Calculated properties

At the RPBE//rev-vdW-DF2 level, the reaction Ru(PhEt)(chd)* + O* → Ru(cyclo[C(CHCH3)CHCHCHCHCH])(chd)* + OH* on Ru(10-11) (PhEt: ethylbenzene, chd: 1,3-cyclohexadiene) (remark: this method puts whole depositions too far uphill) shows a reaction energy relative to isolated adsorbed species, without coadsorbate interactions of -1.43 eV.